r2SCAN+rVV10 on rescaled rev-vdW-DF2 geometries predicts that a single N-for-Al substitution in the terminating Al plane of RuAl(100) (structural relaxation displaces nitrogen from the site) (remark: the same calculation in rev-vdW-DF2 missed its lab check on pure metals) has an energy change on replacing one aluminum atom with nitrogen drawn from gaseous NH3 less 3/2 H2, the removed atom going to solid aluminum of 3.01 eV and an energy change on moving the impurity to this site from an equivalent site 5.8 Å below the surface of -1.96 eV.

LC-ωPBE-D3(BJ)/SMD//B3LYP-D4 with no outer waters predicts that [Cu(H2O)4]⁺(aq) + Br⁻(aq) ⇌ [CuBr(H2O)3](aq) + H2O (remark: the same calculation in ωB97M-V/SMD missed its lab check; the method's mean absolute error on like measurements is 8.8 log units) has a log K for binding at 25 °C of 10.5.

r2SCAN+rVV10 predicts that a free-standing (011) film of 8 cation layers cut from polar orthorhombic (Pca21) ZrO2 (polar axis c, with 5 H2O taken up on each face per 38 Å² cell) (remark: not checked against measurements) has an effective co-ordination number of cation layer 7, counting inwards from the face with positive bound polarisation charge of 6.6 and an effective co-ordination number of cation layer 8, counting inwards from the face with positive bound polarisation charge of 6.5.

r2SCAN on r2SCAN+rVV10 geometries predicts that one CH4 molecule in amorphous SiO2 of ordinary density, built by bond switching (at one cell's bottleneck, in a ring of 7 Si and 7 O atoms, centred 2.23 Å from the nearest atom of the undisturbed glass, closest contact H to O 1.95 Å) (remark: not checked against measurements; the glass is a bond-switching model) has an activation energy of permeability (peak of the lowest-barrier path across the glass, gas-phase reference) of 1.61 eV and a diffusion barrier (highest point on the lowest-barrier path through the glass, relative to the lowest-energy site) of 1.55 eV.